Calculated properties

orthorhombic La2NiTe6 (lanthanum nickel telluride) in No. 38, wavelength: 633, thickness: 10; r²SCAN; smallest principal value of ħω_p 0.39 eV; intermediate-to-maximum principal plasma frequency ratio 0.95; reflectance (633 nm) 45 %; localized surface plasmon resonance quality factor −ε1/ε2 at 633 nm 0.00; CIE 1976 lightness (L*) 66; color coordinate a* 7
trigonal Mg3Ti3O2N4 in No. 164; r²SCAN; smallest principal value of ħω_p 0.15 eV; intermediate-to-maximum principal plasma frequency ratio 1; solar absorptivity of a planar surface 53 %; luminous transmittance in daylight (10 nm film) 82 %; localized surface plasmon resonance quality factor −ε1/ε2 at 633 nm 0.00; reflectance (633 nm) 17 %